PET-OMat-S (machine-learned potential) predicts that orthorhombic FeIr5 in Cmmm, #65 has a K0 of 197 GPa.